{"formula": "TbZrSb", "sg": "I4/mmm", "xc": "DFT-HSE06", "remark": "4f levels left out", "theoretical band gap E_g [eV]": 0.00}